Simulation summary

[r²SCAN+rVV10] PbVO3Cl (space group Pnma): formation energy = -2.1 eV per atom
[r²SCAN] Ni2BeGe2 (space group P-3m1): formation energy = -0.2 eV per atom
[r²SCAN] half-Heusler NbRuSb (space group F-43m): formation energy = -0.5 eV per atom
[r²SCAN] ThRhAs (space group P63/mmc): formation energy = -1.3 eV per atom
[rev-vdW-DF2] Pb7CuI16 (space group C2/m): formation energy = -0.5 eV per atom
[r²SCAN+rVV10] Th5N6H2 (space group R-3m): formation energy = -1.7 eV per atom
[r²SCAN] magnesium oxide (space group P63/mmc): formation energy = -2.9 eV per atom [experiment: MgO (periclase, Fm-3m): formation enthalpy = -601.7 kJ/mol, or -3.1181 eV/atom (298 K, coarse crystals)]
[rev-vdW-DF2] RaBaH4 (space group Pmc21): formation energy = -0.5 eV per atom